Simulation summary

When the (010) surface of Zn3SSe2 in Cc (5.9 Å film) is calculated with DFT-HSE06, the electron affinity is 3.30 eV.
We ran DFT (LDA) on Cu_Si (site 5 of 8) in 24R-SiC (12.5% Cu) (remark: doubtful) and found that its net spin magnetic moment per cell is 0.000 Bohr magnetons and its maximum atom-resolved spin moment is 0.000 Bohr magnetons.
When Sr3PtIn3Sn2 in P31m is calculated with DFT-r2SCAN, the mean density of states in a window of roughly ±0.4 eV centred on EF is 0.381 states/eV per atom.
When a W3CrB4(100) slab in Imm2 (7.7 Å film) is calculated with DFT-HSE06, the mean density of states in a window of roughly ±0.2 eV centred on EF is 0.445 states/eV per atom.
We ran DFT (LDA) on SnGeBi4Te8 in P2/m and found that its effective mass of electrons is 0.12 m₀.
We ran MACE-MPA-0 (machine-learned potential) on neutral V_Nb (site 5 of 5) in Nb14MoIn in P4/mmm (32-atom cell, from the pure elements) and found that its energy of formation is 2.74 eV.
We ran WC on SnGeSe4 in P1 (remark: doubtful: it includes the strain energy of another functional's geometry) and found that its ΔHf is -0.19 eV/atom.
We ran AM05 on KCuSe in P63/mmc and found that its calculated max. energy gap near EF is 0.246 eV and its calculated energy of the lowest unoccupied state relative to the highest occupied state is 0.246 eV.
When neutral Sr_Bi in Sr6PtBi2 in P-62m (27-atom cell, from the pure elements) is calculated with DFT-r2SCAN, the energy of formation is 4.02 eV.
When an Y2CN2O2(11-20) slab in P-3m1 (9.2 Å film) is calculated with HSE12 (remark: doubtful: it includes the strain energy of another functional's geometry), the surface energy is 1.06 J/m2.
We ran DFT-r2SCAN on Ni substituting for Pd (next to 4 Hf and 8 Pd) in HfPd6Al in P4/mmm (1 in 24) and found that its mean density of states in a window of roughly ±0.4 eV centred on EF is 0.442 states/eV per atom.
When a vanadium atom occupying a Pd lattice site in TiPd2 in I4/mmm (1 in 18) is calculated with DFT-r2SCAN, the mean density of states in a window of roughly ±0.4 eV centred on EF is 0.581 states/eV per atom, the spin polarisation of the electronic states near the Fermi level is 4.66 %, the net spin magnetic moment per cell is 3.043 Bohr magnetons and the maximum atom-resolved spin moment is 2.311 Bohr magnetons.
We ran HSE06+D3(BJ) on VPtSe3Te in Pm and found that its mean density of states in a window of roughly ±0.2 eV centred on EF is 0.055 states/eV per atom, its spin polarisation of the electronic states near the Fermi level is 20.95 % and its maximum atom-resolved spin moment is 1.366 Bohr magnetons.
When MgSc4PtCu2 in R-3m is calculated with HISS, the calculated VBM–CBM gap is 0.00 eV.
We ran DFT-PBEsol on ZrCu3 in P63/mmc and found that its atomic volume is 14.2 Å³/atom.
We ran DFT-r2SCAN on a LaNi4In6(001) slab in I-42m (9.5 Å film) and found that its mean density of states in a window of roughly ±0.2 eV centred on EF is 0.669 states/eV per atom.